DFT results

Formula, Symmetry, Method, Mean density of states in a window of roughly ±0.2 eV centred on EF [states/eV per atom]
YHfPt4Ga2, P-6m2, HSE06, 0.402